Within r²SCAN+U, Mn3O4 (I4_1/amd) is found to have a mean phonon frequency (Mn) of 250 cm-1 and a mean phonon frequency (O) of 434 cm-1.

Conduction electrons in scheelite-type MoO4Sr was studied in r²SCAN+SOC, where its Seebeck coefficient at 600 K (doping 1e+18 per cm³) equals -728 μV/K, its Seebeck coefficient at 600 K (doping 1e+19 per cm³) equals -530 μV/K, its Seebeck coefficient at 600 K (doping 1e+20 per cm³) equals -334 μV/K and its Seebeck coefficient at 600 K (doping 1e+21 per cm³) equals -156 μV/K.

NaCu3Ru4O12 (Im-3) was studied in DFT (r2SCAN), where its nearest neighbours (Cu–O) equals 1.90 Å, its nearest neighbours (Ru–O) equals 1.98 Å and its nearest neighbours (Na–O) equals 2.64 Å.

Within DFT (r2SCAN), MgSiAsP (I212121) is found to have a volume of 22.1 Å³/atom.